Calculated properties

1. alpha-Al2O3 [R-3c], interstitial C, charge +4: DFT-r2SCAN minimum principal value of the onsite force-constant tensor Φ$_{ii}$ of the carbon atom 23.8 eV/Å², intermediate principal value of the onsite force-constant tensor Φ$_{ii}$ of the carbon atom 72.8 eV/Å², on-site spring constant k$_{max}$ of carbon in the direction of greatest stiffness 72.8 eV/Å²
2. amorphous indium-gallium oxide (3:1 In:Ga), O atom (bonded to 3 In at 2.11 to 2.17 Å), pristine, quenched model 4: HSE06 on r2SCAN geometries (remark: such values missed their lab check; a learned potential made the glass) C_Q(¹⁷O) 4.05 MHz
3. t-ZrO$_{2}$ (space group P42/nmc) with 12.5% Ge placed in adjacent cation planes in turn, the planes perpendicular to c of the polar phase, unstrained Zr$_{28}$Ge$_{4}$O$_{64}$ supercell: DFT-r2SCAN (remark: the same calculation in r2SCAN+rVV10 missed its lab check) energy relative to the antipolar Pbca phase -124.8 meV per formula unit
4. Ir(111)-supported Mo5 cluster, lowest total energy among the structures sampled, no cluster-surface reaction: r2SCAN+rVV10 (remark: this method missed its lab check; rests on an intact structure that is metastable against reacting with the surface) detachment energy of one atom to an isolated adatom 0.61 eV
5. (0001) face of beta-Si$_{3}$N$_{4}$ carrying 6.0 NH$_{2}$ sites and 6.0 NH sites per nm², gain peak (mostly the free N-H stretch of hydrogen-bonded NH2 bonded to Hf and Si) in the infrared difference spectrum (after less before, reacting groups only, field normal to the surface, 20 cm-1 line width) of the step N-HfCl3* + NH3 → N-HfCl2(NH2)* + HCl (earlier: HfCl4 binds at N-H and loses Cl as HCl), 1.5 nm² surface cell: r2SCAN+rVV10 (remark: such values missed their lab check in r2SCAN+rVV10; the product may have lower forms) ω$_{harm}$ 3449 cm-1
6. Si(100)-(2×1) slab fully H-capped at the dimers, one H per dimer atom, etch step F2(g) → F (on a further Si and a further Si) + F (on a further Si), with the surface's Si-Si parted (the first reaction of F2 near the Si-Ge back bond of (*Ge)(*Si)(*SiH)SiH; Ge in place of one of the site's Si neighbours), 1.18 nm² supercell: r2SCAN+rVV10 ZPE correction to the reaction energy (separated reactants → product) 0.05 eV
7. gas-phase dissociative electron attachment e⁻ + GeMe3(OPh) → GeMe3 + OPh⁻: r2SCAN-D4//ωB97X-D3(BJ) (remark: not checked against measurements) 0 K thermochemical limit for the reaction 0.98 eV
8. InGaZnO$_{4}$ in a low-density amorphous state at 5.53 g/cm³, In atom (with a share of the trapped electrons; neighbours O at 2.18, 2.20, 2.22 and 2.25 Å; nearest metal In at 2.80 Å; 2.76 Å from the defect) at interstitial H (charge -1; as a hydroxyl; nearest metals Ga at 2.4 Å, In at 2.6 Å, In at 2.8 Å, Ga at 2.8 Å and In at 2.8 Å): HSE06 ΔSCF on r2SCAN geometries (remark: not checked against measurements; a learned potential made the glass; the structure isn't a minimum in HSE06; metals trap two of the electrons, and in HSE06 such forms are almost never as stable as charge +1; includes a lasting rearrangement of the glass; without the cell's charged background, about 0.2 eV higher per unit of positive charge) ΔE$_{B}$(In 3d) with respect to the pristine-film In average 0.04 eV
9. hexagonal TaN [#187], WC structure, under uniaxial compressive stress along [2-1-10]: DFT-r2SCAN (remark: past the first instability in r2SCAN) strain energy at 22% compressive strain 1781.3 meV atom⁻¹, strain energy at 22.8% compressive strain 1961.9 meV atom⁻¹, strain energy at 23.4% compressive strain 2090.8 meV atom⁻¹, strain energy at 24% compressive strain 2216.5 meV atom⁻¹, strain energy at 26% compressive strain 2639.3 meV atom⁻¹
10. amorphous SiO$_{2}$ with 4.1 OH/nm², reaction O-H* + HfCp(OMe)3 → O-Hf(OMe)3* + CpH (HfCp(OMe)3 = (cyclopentadienyl)trimethoxohafnium), surface cell area 1.45 nm²: optB88-vdW//r2SCAN+rVV10 (remark: r2SCAN+rVV10 missed its lab check on barriers; one patch of a glass that a learned potential made; the reference surface relaxed to a lower form; the slab has a lower form) energy of the transition state with respect to the separated reactants -0.44 eV
11. pristine Ru(0001), HfCl4 adsorbed on a full inhibitor layer of trimethylamine (bound by NMe3 → C3H8N* + ½ H2; 3.2 per nm²), less one molecule per cell,, surface cell area 1.57 nm²: rev-vdW-DF2//r2SCAN+rVV10 (remark: not checked against measurements) energy change on adsorption of the intact molecule (negative if bound) -1.97 eV
12. rutile-structured TiO$_{2}$ with 1 magnesium substituted for titanium and 1 missing oxygen atom per 8 formula units, lowest-energy configuration found, (110) film under 0% biaxial strain, space group Cm, ideal rutile axes with a ≤ b, single domain at 0 K and constant strain: DFT (LDA) (remark: the same calculation in r2SCAN+rVV10 missed its lab check; for one orientation of the dopants; the cell is polar, so this may be a frozen ferroelectric's response; undoped rutile TiO2 comes out much too soft) out-of-plane differential permittivity averaged over fields from −1 to +1 MV/cm 65.2, out-of-plane induced polarization at 1 MV/cm (stiffer sense) 5.19 μC cm⁻², out-of-plane energy storage density at 1 MV/cm (stiffer polarity) 2.52 J/cm³
13. hexagonal La$_{2}$O$_{3}$, substitutional Ni on the La site, lowest-energy configuration for each charge state: DFT-r2SCAN (remark: not checked against measurements) charge-state transition level (2−/−) referenced to the VBM 2.74 eV, pressure dependence of the (-1/-2) level above E$_{V}$, d(E$_{T}$ − E$_{V}$)/dP 35 meV/GPa, pressure coefficient of the depth of the (-1/-2) charge transition level below the conduction band edge -33 meV/GPa
14. single gas-phase pair of neutral Co and Cd atoms, lowest-energy state found, classical scattering from the repulsive branch, Cd incident on Co at rest, as a function of laboratory energy: scalar-relativistic r2SCAN (remark: not checked against measurements) nuclear stopping cross section per target atom at a projectile energy of 291 eV 563 eV Å², nuclear stopping cross section per target atom at a projectile energy of 872 eV 1040 eV Å², nuclear stopping cross section per target atom at a projectile energy of 2907 eV 1870 eV Å², nuclear stopping cross section per target atom at a projectile energy of 8722 eV 3050 eV Å²
15. gas-phase reaction IrF3 + NH3 → IrF2(NH2) + HF: ωB97M-V//PBE0-D3(BJ) (remark: not checked against measurements; a ground state's spin is unsure) enthalpy change of the reaction at 298 K -67.3 kJ/mol, ΔG (298 K, 1 bar) -59 kJ/mol, ΔG (500 K, 1 bar) -54 kJ/mol, ΔG (700 K, 1 bar) -50 kJ/mol
16. HfO2 [Pca21], Ta on Hf's site, net spin 0 μB at charge +1 and 1 μB at charge 0: HISS + one-dimensional multiphonon theory with HSE06 coupling (remark: other routes probably dominate; near or past the s-wave limit, so it only shows fast capture; such values missed their lab check badly, and real capture can be far faster) σ$_{n}$ (direct multiphonon, 300 K, q = +1) 1.2e-15 cm²
17. RhAl(110)/Pca2_1-HfO$_{2}$(001)/RhAl(110) heterostructure under short-circuit boundary conditions, thickness 8 cation planes, CsCl-structured RhAl strained in plane to the ferroelectric, atomically sharp interfaces, monodomain, polarization with respect to the cubic fluorite phase: TASK on r2SCAN+rVV10 geometries (remark: not checked against measurements) E$_{⊥}$ in the film (normal to the film plane, negative if opposing P) 2.5 MV/cm
18. an isolated pair of neutral Li and Y atoms, lowest electronic state found, classical scattering by the repulsive part of the potential, by centre-of-mass energy: scalar-relativistic MP2 (remark: not checked against measurements; less sure, as one determinant describes the pair poorly) diffusion cross-section Q⁽¹⁾ at E = 100 eV 2.10 Å², diffusion cross-section Q⁽¹⁾ at E = 300 eV 1.04 Å², diffusion cross-section Q⁽¹⁾ at E = 1000 eV 0.429 Å², diffusion cross-section Q⁽¹⁾ at E = 3000 eV 0.156 Å²
19. anatase TiO$_{2}$, substitutional Cu on the Ti site, charge +1, spin 2, about Cs symmetry, nucleus: O with 2 Ti at 1.89 to 1.96 Å and 1 Cu at 1.95 Å, 1.95 Å from the atom with the most spin, mean of 2 alike: DFT-HSE06 (remark: a lower, rearranged state exists) p contribution to the site's PAW-sphere spin magnetisation 0.135 electrons
20. the gas-phase dissociative ionization e⁻ + n-C5H12 → CH3CH2CHCH2CH3⁺ + H + 2 e⁻, parent molecule: pentane: ωB97M-V//ωB97X-D3(BJ) 0 K thermochemical limit for the reaction 11.16 eV
21. gas-phase dissociative ionization e⁻ + SiMe3(NC4H8) → SiMe2(NC4H8) + CH3⁺ + 2 e⁻, ligand: pyrrolidino: B2GP-PLYP-D3(BJ)//ωB97X-D3(BJ) (remark: not checked against measurements) 0 K thermochemical limit for the reaction 13.55 eV
22. monoclinic InAl$_{7}$N$_{8}$ [#8], substitutional Co on the In site, ordered alloy: DFT-HSE06 (remark: this method missed its lab check on levels) zero-phonon line for electron capture in charge state 0 2.47 eV, d$_{FC}$ (electron capture, initial charge state 0) 0.63 eV, ⟨ħω⟩ (e⁻ capture, initial q = 0) 89 meV, Huang–Rhys factor (lower bound) for electron capture in the 0 charge state 7.0, classical barrier height E$_{b}$ for radiationless electron capture at defect charge 0 1.35 eV, emission peak energy for radiative electron capture in charge state 0 1.84 eV
23. bilayer of H-WSTe (Te-W-S from the bottom) on WSe2 midway between AbA BaB and AbA CbC stacking, bottom-up stacking notation, uppercase anions, strained into a commensurate 1×1 cell: optB86b-vdW (remark: not checked against measurements; sensitive to the choice of valence shells) energy difference ΔE with respect to the AbA BaB stacking order 33.67 meV per unit cell, interlayer distance between facing atomic planes 3.525 Å
24. self-trapped holes (a peroxide at charge +2) in amorphous In-Ga-Zn oxide (In:Ga:Zn = 2:1:2), mean over sites at the top of the valence band, Fermi level at the conduction band minimum, against the perfect film: DFT-HSE06 (remark: a learned potential made the glass; not checked against measurements, and a related check on crystals missed) energy of formation for charge state +2 3.02 eV
25. orthorhombic Si$_{2}$CN$_{4}$ [#41], substitutional P on the N site, substitutional site 8b, coordination number 1 with C ligands, mean bond length at the site 1.21 Å: r2SCAN with HSE06 band edges (remark: a further charge may be stable) maximum stable charge state, q$_{max}$ 2 e, lowest stable charge state 0.00 e
26. acid hydrolysis of the Si–Br bond in SiH$_{2}$(SiH$_{3}$)–Br (a cluster model of halogen-etched silicon) by H$_{3}$O⁺ in aqueous solution, with 3 extra explicit water molecules and 1 M etchant, via an associative route: LC-ωPBE-D3(BJ)/SMD//B3LYP-D4 (remark: this method missed its lab check; the change with temperature is unreliable; rough, as its top isn't a saddle; probably too high, as the hydronium must stay beside the bond) per-bond log10 TST rate (rate in s⁻¹) for 1 M etchant at T = 80 °C 2.9, per-bond log10 TST rate (rate in s⁻¹) for 1 M etchant at T = 160 °C 2.8
27. the gas-phase reaction HfI4 + SiH(OSiH3)3 → Hf(Si(OSiH3)3)I3 + HI, second reactant: a molecular model of a hydride; surface modeled: silica: transition-state theory with Eckart tunneling on ωB97M-V//ωB97X-D3(BJ) (remark: not checked against measurements; another of the model's groups binds in the highest saddle, which may lie too low) log10 rate constant (cm3 molecule-1 s-1, 100 °C, high-P limit) -40.7, log10 rate constant (cm3 molecule-1 s-1, 200 °C, high-P limit) -35.4, log10 rate constant (cm3 molecule-1 s-1, 300 °C, high-P limit) -31.8, log10 rate constant (cm3 molecule-1 s-1, 400 °C, high-P limit) -29.3
28. orthorhombic TiSi$_{2}$ [#70], Mo diffusing by the vacancy mechanism, substitutional on the Ti site, paired with a Ti vacancy, a < b < c setting, chemical potentials limited by the elemental phases or spontaneous vacancy formation, competing compounds neglected: PBEsol on r2SCAN geometries (remark: the same calculation in r2SCAN missed its lab check; diffusion in real samples may be far faster) Q with thermal equilibrium vacancies (Ti-rich limit) 9.25 eV, Q with thermal equilibrium vacancies (Si-rich limit) 7.24 eV
29. clean NiSi(010) (Pnma setting, b the shortest axis), surface Si atom (bonded to H, 4 Ni and Si; 0.1 Å above the adsorbate-free surface's top heavy atom) beside reacted SiH3 (split into SiH2 (on Ni and Si) and H (on Si)), θ = 0.89 nm⁻²: r2SCAN ΔSCF on r2SCAN+rVV10 geometries (remark: its lab check passed, but had no case like this; the thin slab distorts; the surface is metastable, as it has a lower form; other products may be lower) binding energy of the Si 2p3/2 photoemission line (zero at the Fermi level, calibrated using one measured line) 99.09 eV, ΔBE(Si 2p3/2) vs. the substrate peak -0.47 eV, Si 2p3/2 initial-state shift vs. the substrate line -0.58 eV, final-state term of ΔE$_{B}$(Si 2p3/2) relative to the substrate peak 0.11 eV
30. amorphous In-Zn oxide (In:Zn = 5:1), O atom (of a hydroxyl; neighbours Zn at 2.03 Å (which has 5 O), In at 2.15 Å (5 O), In at 2.30 Å (6 O); H at 0.966 Å; 0.97 Å from the defect) at an O vacancy holding two H (charge +2; as one H on metal and a hydroxyl; the missing O was bonded to 4 In and 1 Zn; nearest metals Zn at 2.0 Å, In at 2.3 Å, In at 2.6 Å, In at 2.7 Å and In at 2.8 Å): LAK ΔSCF on r2SCAN geometries (remark: a learned potential made the glass; without the cell's charged background, about 0.2 eV higher per unit of positive charge) ΔE$_{B}$(O 1s) with respect to the pristine-film O average 1.98 eV
31. clean silicon-terminated germanium (001) surface, 2×1, reaction Ge2H6(g) → GeH3* + GeH3* (dissociative adsorption; the two halves go to facing atoms of two dimer rows) at whichever two nearby dimer atoms give the lowest path (bare Si and bare Si), 2.56 nm² supercell: r2SCAN+rVV10 ZPE(TS) − ZPE(adsorbed state) -0.01 eV, ΔE$_{ZPE}$ of the TS with respect to the separated reactants 0.00 eV, change in zero-point energy on adsorption, before reaction 0.01 eV
32. beta-Ga$_{2}$O$_{3}$, Ga vacancy adjacent to a H interstitial defect, lowest-energy configuration for each charge state: DD-r2SCAN (remark: not checked against measurements) V$_{rel}$ (q = -2, E$_{F}$ = VBM) -0.5 Å^3, relaxation volume for q = -2, E$_{F}$ at the CBM -14.8 Å^3, dΔE_f/dε for (001) in-plane biaxial strain (positive in tension), q = -2, ε$_{F}$ = 0 at the VBM 151 meV/%, ∂E$_{form}$/∂ε for [100] uniaxial loading with free lateral relaxation, tensile strain positive, charge -2, Fermi energy at the VBM -57 meV/%